Calculated properties

| compound | case | theory | remark | ⁷¹Ga QCC (C_Q) [MHz] | asymmetry parameter η of the electric field gradient tensor |
|---|---|---|---|---|---|
| low-density amorphous InGaZnO4 (4.75 g/cm³) | Ga atom (neighbours O at 1.82, 1.86, 1.87 and 1.89 Å; nearest metal In at 2.96 Å; 2.83 Å from the defect) at interstitial H (charge +1; as a hydroxyl; nearest metals In at 2.6 Å, In at 2.6 Å, Ga at 2.8 Å, Zn at 3.4 Å and In at 3.5 Å) | HSE06 on r2SCAN geometries | such values missed their lab check; a learned potential made the glass | -21.2 | 0.78 |